First-principles data

compound	system	method	remark	ΔE_seg^FS from substitutional bulk TiSi₂ sites, solute on the Ru fracture surface (negative = bound) [eV]
W substituting for Si at the coincidence interface of C54 TiSi2(001) with Ru(0001)	one solute atom per 0.79 nm², matched at 1:3 surface cells, rotated by 29.9°, Ru strained by 2% and 1.4%, with a the shortest axis and c the longest	r²SCAN	not checked against measurements; an idealized interface, with no sites tried inside the Ru; the conductor would break within itself first	0.21